NaV4O10 (Pna21) was studied in r2SCAN+U, where its atomic volume equals 10.7 Å^3/atom.

PtI2 (platinous iodide) (P-1) was studied in HSE06 hybrid DFT, where its calculated direct band gap equals 1.96 eV.

KCO2F (Cm) was studied in HSE06 hybrid DFT, where its magnetic moment per atom equals 0.00 μB per atom.

Eu6N3Br2F (P-3m1) was studied in r2SCAN meta-GGA, where its E_f equals -1.80 eV per atom.

Experiment gives SrBi2O4 (C2/m) a density of 7.392 g/cm³ (from XRD lattice parameters). Within r2SCAN+rVV10, SrBi2O4 (P4/mmm) is found to have a ρ of 6.50 g cm⁻³, an energy relative to competing phases of 111 meV/atom and a cohesive energy (E_coh) of 4.43 eV per atom.

Within r2SCAN+rVV10, PtBr2 (platinous bromide) (P21/c) is found to have an atomic volume of 25.5 Å^3/atom.

In experiments on NiO (Fm-3m), the density is 6.67 g/cm³ (slightly nickel-deficient). Within r2SCAN+U, NiO (nickelous oxide) (P63/mmc) is found to have a ρ of 6.76 g cm⁻³ and an energy relative to competing phases of 21 meV/atom.

Within r2SCAN meta-GGA, CaCN2 (calcium carbodiimide) (I4/mcm) is found to have a magnetic moment per atom of 0.00 μB per atom.

Sr2HgF6 (Immm) was studied in r2SCAN meta-GGA, where its E_f equals -3.36 eV per atom.

Experiment gives SiO2 (crystalline silica) a density of 2.66 g/cm³. Experiment gives SiO2 (phase not stated) a cohesive energy of 1864.9 kJ/mol (enthalpy of atomisation at 298 K). Within r2SCAN meta-GGA, SiO2 (silicon(IV) oxide) (P-421m) is found to have a ρ of 1.71 g cm⁻³, an energy relative to competing phases of 35 meV/atom and a cohesive energy (E_coh) of 6.44 eV per atom.

Fe12Sn3Sb (P-6m2) was studied in r2SCAN meta-GGA, where its ρ equals 8.38 g cm⁻³, its energy relative to competing phases equals 69 meV/atom, its cohesive energy (E_coh) equals 4.20 eV per atom and its electronic density of states at the Fermi level N(E_F) equals 0.61 per eV per atom.

PrPdSn (Pnma) was studied in r2SCAN meta-GGA, where its E_f equals -0.96 eV per atom.